Calculated properties

When an O atom (of a hydroxyl; neighbours Ga at 1.88 Å (which has 4 O), Zn at 2.17 Å (4 O); H at 0.972 Å; 0.97 Å from the defect) at interstitial H (charge +1; as a hydroxyl; nearest metals Ga at 2.4 Å, Zn at 2.7 Å, Zn at 2.9 Å, Zn at 2.9 Å and Ga at 3.1 Å) in amorphous InGaZnO4 with a low mass density of 5.24 g cm⁻³ (1 eV broadening, energies calibrated against the measured ZnO peak) is calculated with LAK with a full core hole on r2SCAN geometries (remark: not checked against measurements; a learned potential made the glass), the maximum cross section σ_max of the sole O K-edge absorption peak is 1.51 Mb.